Simulation summary

crystal; space group; theory; remark; energy of formation [eV per atom]
PdNbSe; P213; DFT-LDA; doubtful: it includes the strain energy of another functional's geometry; -0.15
V3MoGe8; Immm; SOGGA11; doubtful: it includes the strain energy of another functional's geometry; -0.22
Sc2NiGa; P4/mmm; GGA-PBEsol; -; -0.58
CaLa3Au2Si2; P1; r2SCAN+rVV10; doubtful: it includes the strain energy of another functional's geometry; -0.77
MoMn3Te4; P-43m; r²SCAN; doubtful; -0.35
cesium hexafluorobromate (CsBrF6); R-3m; AM05; -; -1.62
Nb2WSi3C6; P3m1; PET-OMat-S (machine-learned potential); -; 0.15
CrBiO3; Pm-3m; r²SCAN; not the ground state; -1.68
ordered Ge0.8Sn0.2S0.6Te0.4; R3m; optB88-vdW; doubtful: it includes the strain energy of another functional's geometry; -0.32
IrPtPdSi3; P4mm; LAK; doubtful: it includes the strain energy of another functional's geometry; -0.05
C5H5NS3; P-1; r2SCAN+D3(BJ); -; 0.01
MnReB8; P2/m; PET-OMat-S (machine-learned potential); -; -0.16